| Compound | System | Theory | Remark | CH3-radical binding energy (bound if >0), q = 0 before and after binding [eV] | Binding energy relative to the gas-phase CH3 radical (positive when bound), Fermi energy at the VBM of Si0.75Ge0.25 [eV] | Binding energy of CH3 relative to the free radical (positive = bound), Fermi energy at the Si0.75Ge0.25 gap centre [eV] | E_bind (> 0 for bound) with respect to free CH3•, EF at CBM(Si0.75Ge0.25) [eV] |
|---|---|---|---|---|---|---|---|
| a Si dangling bond (backed by three O) with added CH3 near the interface of SiO2 on Si0.75Ge0.25(110) strained to Si | 4.3 Å into the amorphous SiO2 from interface 2 | DFT-HSE06 | one site in one model; the site was built around H, so may be tight; a lower structure may be missing; not checked against measurements | 3.94 | 3.37 | 3.81 | 3.94 |